First-principles data

[RPBE+D4] Al substituting for Si at the coincidence interface of C54 TiSi2(001) with two sheets of graphene, one solute atom per 0.59 nm², matched at 1:4 surface cells, rotated by 0.1°, graphene strained by -2.8% and -3.4%, with a the shortest axis and c the longest (remark: not checked against measurements; an idealized interface, with no sites tried inside the graphene): segregation energy from a substitutional site in bulk TiSi2 (negative if bound) (most stable site) = -0.80 eV
[DFT-r2SCAN] Co substituting for Ti at the coincidence interface of C54 TiSi2(001) with Ti-terminated TiN(111), one solute atom per 1.38 nm², matched at 7:19 surface cells, rotated by 4.2°, TiN strained by -3.1% and -3.6%, with a the shortest axis and c the longest (remark: not checked against measurements; an idealized interface, with no sites tried inside the TiN; the host has moments that may be an artifact; the interface was relaxed in a higher electronic state): segregation energy from a substitutional site in bulk TiSi2 (negative if bound) (most stable site) = -1.90 eV
[DFT-r2SCAN] Ta_Si substitutional defect at the (113) twin boundary in C54-type TiSi2, substituting on the most compressed Si site, one solute atom per 0.72 nm², with a the shortest axis and c the longest (remark: not checked against measurements; the solute relaxes over 1 Å off that site): segregation energy from a substitutional site in bulk TiSi2 (negative if bound) = 0.16 eV
[DFT-PBEsol] substitutional S_Ti at the coincidence-site interface of C54-structure TiSi2(001) with wurtzite-structure AlN(000-1) terminated by N, one solute atom per 0.79 nm², matched at 4:9 surface cells, rotated by 0.1°, AlN strained by 2.5% and 1.9%, with a the shortest axis and c the longest (remark: not checked against measurements; an idealized interface, with no sites tried inside the AlN; the solute relaxes over 1 Å off that site): segregation energy from a substitutional site in bulk TiSi2 (negative if bound) (most stable site) = -2.35 eV
[DFT-r2SCAN] Al substituting for Si at the coincidence interface of C54 TiSi2(001) with bcc Ta(110), substituting for Si 3.3 Å from the interface plane, one solute atom per 1.18 nm², matched at 6:15 surface cells, rotated by 10.7°, Ta strained by 1.6% and 0.2%, with a the shortest axis and c the longest (remark: not checked against measurements; an idealized interface, with no sites tried inside the Ta): segregation energy from a substitutional site in bulk TiSi2 (negative if bound) = -0.26 eV
[DFT-PBEsol] Mn replacing Si at the coherent interface between C54-TiSi2(001) and O-terminated α-quartz SiO2(0001), one solute atom per 0.59 nm², matched at 1:1 surface cells, rotated by 0.1°, SiO2 strained by -2.9% and -3.4%, with a the shortest axis and c the longest (remark: not checked against measurements; an idealized interface, with no sites tried inside the SiO2): segregation energy from a substitutional site in bulk TiSi2 (negative if bound) (most stable site) = -1.54 eV